Simulation summary

At the r2SCAN+rVV10 level, Sc5 Te4 [I4/m] shows a volume dependence of the magnetic moment, ∂ln m/∂ln V of 0.11 and a bulk modulus of 46.0 GPa. According to r2SCAN, Cu2 La5 Zn1 [I4/mcm] has a volume dependence of the magnetic moment, ∂ln m/∂ln V of 3.93 and a bulk modulus of 38.6 GPa. According to r2SCAN, Ir1 Mn1 Si1 [P-62m] has a volume dependence of the magnetic moment, ∂ln m/∂ln V of 0.38 and a bulk modulus of 198 GPa. At the r2SCAN level, Ga1 Sc1 Zr1 [P6_3/mmc] shows a volume dependence of the magnetic moment, ∂ln m/∂ln V of 1.52 and a bulk modulus of 90.2 GPa. According to r2SCAN, Al5 Fe6 [C2/m] has a volume dependence of the magnetic moment, ∂ln m/∂ln V of 0.77 and a bulk modulus of 138 GPa. At the r2SCAN level, Co1 Cr3 P4 [Pm] shows a volume dependence of the magnetic moment, ∂ln m/∂ln V of 1.80 and a bulk modulus of 95.2 GPa. At the r2SCAN level, V3Cr3Ga2 [R32] shows a volume dependence of the magnetic moment, ∂ln m/∂ln V of 1.62 and a bulk modulus of 111 GPa. According to r2SCAN+rVV10, Cr4 Se8 Sr1 [R-3m] has a volume dependence of the magnetic moment, ∂ln m/∂ln V of 0.24 and a bulk modulus of 35.9 GPa. According to r2SCAN, Cu1 Eu1 O1 Se1 [P4/nmm] has a volume dependence of the magnetic moment, ∂ln m/∂ln V of 0.02 and a bulk modulus of 57.0 GPa. According to r2SCAN, Ba1 Fe1 Mn1 P2 [I-4m2] has a volume dependence of the magnetic moment, ∂ln m/∂ln V of 0.74 and a bulk modulus of 57.3 GPa. At the r2SCAN level, Fe3 Ti1 V2 [P4/mmm] shows a volume dependence of the magnetic moment, ∂ln m/∂ln V of 2.34 and a bulk modulus of 116 GPa. According to r2SCAN, Fe6Ge2C [P4/mmm] has a volume dependence of the magnetic moment, ∂ln m/∂ln V of 1.01 and a bulk modulus of 149 GPa. According to r2SCAN+rVV10, Mn2Se2S [R-3m] has a volume dependence of the magnetic moment, ∂ln m/∂ln V of 0.16 and a bulk modulus of 37.7 GPa. According to r2SCAN, Ga2 La2 Zn1 [C2/m] has a volume dependence of the magnetic moment, ∂ln m/∂ln V of 1.11 and a bulk modulus of 56.2 GPa. At the r2SCAN level, Pt9 V2 Zn1 [P4/mmm] shows a volume dependence of the magnetic moment, ∂ln m/∂ln V of 1.57 and a bulk modulus of 249 GPa. According to r2SCAN, Lu3Mn3Ga2Si [P-62m] has a volume dependence of the magnetic moment, ∂ln m/∂ln V of 0.64 and a bulk modulus of 81.2 GPa.